When an O atom (bonded to 1 Ga and 2 Zn; 2.62 Å from the defect) at interstitial H (charge -1; as H on metal; nearest metals Zn at 1.6 Å, In at 2.1 Å, Zn at 2.1 Å, Ga at 3.0 Å and In at 3.2 Å) in low-density a-InGaZnO4 model with ρ = 4.75 g·cm⁻³ is calculated with r2SCAN meta-GGA (remark: not checked against measurements; a learned potential made the glass; usually not the lowest form at this charge; without the cell's charged background, about 0.2 eV higher per unit of positive charge; with the core hole its sign may differ), the initial-state O 1s binding-energy shift (relative to its element's mean in the defect-free film) is -0.11 eV and the initial-state O 1s binding-energy shift (relative to the same atom without the defect) is -0.24 eV.
We ran r2SCAN meta-GGA on an O atom (neighbours Ga at 1.85 Å (which has 4 O), Ga at 1.94 Å (5 O), Ga at 2.01 Å (5 O)) in amorphous Ga-Zn-O with Ga:Zn = 1:1 (defect-free, quenched sample 2) (remark: not checked against measurements; a learned potential made the glass) and found that its initial-state O 1s binding-energy shift (relative to its element's mean in the defect-free film) is -0.06 eV.